Computed values

* O vacancy with added 2 H near the interface of amorphous HfO2 on monolayer WSe2, 2.0 Å from interface 1 on the amorphous HfO2 side: HSE06+D3(BJ) (remark: one site in one model; this method missed its lab check) Fermi level at the +2/0 charge-state crossover, relative to the monolayer WSe2 VBM 1.12 eV